DFT results

Ta2NbW5 [I4/mmm], (100) surface, 6.8 Å film by DFT-PBEsol → DOS near EF (about ±0.2 eV) 0.906 states/eV per atom